Simulation summary

DFT (r2SCAN) run on Σ3 (111)[11̄0] symmetric tilt grain boundary of CsCl-structured NiAl with substitutional Mn on Ni sites, 3.52 solute atoms/nm² finished: shortest Mn-Al distance = 2.55 Å, shortest Mn-Ni distance = 2.68 Å, Bader charge of the Mn solute = -0.29 e, expansion normal to the boundary, relative to the clean one = 0.07 Å, magnetic moment of the Mn solute = 3.22 μB